one Mn atom on substrate-free monolayer 1H-MoTe2 with one vacant Mo site
functional: RPBE on r2SCAN+rVV10 geometries
remark: the same calculation in r2SCAN+rVV10 missed its lab check
binding strength at the deepest site, measured from the isolated atom (positive if bound): 6.00 eV
transition-state energy for penetration relative to the free atom: -1.02 eV
energy at the most stable site relative to an adatom on the pristine sheet: -5.83 eV
energy at the top of the pass-through path measured from the adatom state on the pristine monolayer: -0.84 eV

a-SiCN:H with 39 at.% H (modeled as Si36N22C28H54), one Kr atom, at the bottleneck window of one cell, a ring made up of 13 Si, 10 C and 3 N, centered 1.66 Å from the nearest atom of the guest-free glass, shortest contact r(Kr···H) = 2.51 Å
functional: r2SCAN on r2SCAN+rVV10 geometries
remark: not checked against measurements; the glass is a bond-switching model
percolation barrier for permeation through the glass, measured from the free gas: 1.17 eV
overall diffusion barrier along the optimal minimum-energy path (MEP) through the glass, referenced to the lowest-energy site: 1.18 eV

Zr(NEtMe)4 adsorbed on Ru(0001), with a full layer of H in fcc hollows, molecular adsorbate, areal density 0.63 nm⁻²
functional: r2SCAN+rVV10
closest-contact distance between adsorbate H and surface Ru atoms not bonded to each other: 2.80 Å
largest Δd(Zr-N) on adsorption: 0.050 Å
largest Δd(C-H) on adsorption: -0.012 Å

electron-impact ion-pair formation from gas-phase IrF(NH2) yielding IrF⁺ and NH2⁻
functional: CCSD(T)//ωB97X-D3(BJ)
remark: not checked against measurements; a ground state's spin is unsure
thermochemical threshold Eth(0 K): 12.49 eV

an O vacancy holding one H in amorphous In-Ga oxide (In:Ga = 1:1), 24 sampled sites that can trap electrons, Fermi level at the conduction band minimum
functional: DD-PBE0
remark: a learned potential made the glass; not checked against measurements
share of sites most stable in charge state +1: 88 %
share of sites most stable in charge state -1: 12 %

native oxide of Co metal (wurtzite CoO(0001) model, 5.7 bridging OH groups per nm²), reaction C6H6N* + H2O → aniline + OH* at a full inhibitor layer of aniline (bound by aniline + OH* → C6H6N* + H2O; 3.6 per nm²), supercell area 1.40 nm², p_gas = 10 Pa
functional: transition-state theory on HSE06-D3(BJ)//r2SCAN+rVV10
remark: r2SCAN+rVV10 missed its lab check on layers' densities and losses; includes a rearrangement of the surface
log10 of the net rate per site in s⁻¹ at 150 °C, ignoring competing reactions: 1.5
log10 of the net rate per site in s⁻¹ at 250 °C, ignoring competing reactions: 2.4
log10 of the net rate per site in s⁻¹ at 350 °C, ignoring competing reactions: 3.0
log10 of the net rate per site in s⁻¹ at 450 °C, ignoring competing reactions: 3.3

reaction Ru(cyclo[CCHCHCHCH])* → Ru* + cyclo[CCHCHCHCH]* on Ru/Si-terminated CsCl-type RuSi(110)
functional: optB88-vdW//rev-vdW-DF2
remark: the same calculation in rev-vdW-DF2 missed its lab check; no saddle, and the path may rise further
peak energy of the proposed reaction pathway with respect to the adsorbed reactant: 1.60 eV

the aqueous cleavage of the Ga-P bond of Ga(OH)2(H2O)-PH2 (a cluster model of GaP) by acid hydrolysis with H3O⁺, 2 further explicit waters, etchant at 1 mol/L, hydrolysis
functional: LC-ωPBE-D3(BJ)/SMD//B3LYP-D4
remark: this method missed its lab check; a structure keeps a stray imaginary mode; includes the metal's uptake of water; the metal may hold too few waters
Gibbs free energy of the intermediate (bond intact, no new ligand other than water on the metal) relative to the separated reactants at 25 °C: -19.2 kJ/mol

β-Si3N4(0001), surface coverage 6.0 NH2 nm⁻² and 6.0 NH nm⁻², reaction N-H* + SiMe3(NEt2) → N-SiMe3* + HNEt2 (first ligand exchange), surface cell area 1.50 nm²
functional: RPBE//r2SCAN+rVV10
remark: r2SCAN+rVV10 missed its lab check on barriers; a higher saddle may lie on the way; includes a rearrangement after desorption
Ea,overall incl. desorption (largest energy increase from any state to a later one): 2.86 eV

W [Im-3m, cubic], interstitial hydrogen atom, H2 partial pressure of 1 bar, provided no compound precipitates
functional: r2SCAN+rVV10 on rescaled r2SCAN geometries
log10 of the equilibrium concentration of dissolved H in atoms per host atom at 100 °C: -16.2
log10 of the equilibrium concentration of dissolved H in atoms per host atom at 400 °C: -10.3
log10 of the equilibrium concentration of dissolved H in atoms per host atom at 800 °C: -7.5

the aqueous reaction CH3C(O)OOH + SiF3(SiH3) → CH3COOH + SiF3(OSiH3), undissociated molecules at 1 mol/L in pure water, no explicit solvent
functional: r2SCAN-D4/SMD//B3LYP-D4
remark: checked against only a few measurements
reaction free energy at 25 °C: -520.2 kJ/mol

Al,Si-codoped polar orthorhombic (Pca2_1) HfO2 with Al on 6.25% and Si on 3.12% of the cation sites and compensating vacancies on 1.56% of the O sites, cell and ions relaxed to zero stress, single Hf29Al2SiO63 SQS cell
functional: PBEsol
remark: not checked against measurements
⟨ε∞⟩: 4.99